First-principles data

crystal  symmetry  system  functional  remark  top zone-centre optical mode [cm-1]
HgZnTe2  R3m  +3% biaxial strain in the (0001) plane  PET-OMAD-S (machine-learned potential)  without LO-TO splitting  173
LiInTe2  P3m1  -  PET-MAD-S 1.6 (machine-learned potential)  without LO-TO splitting  369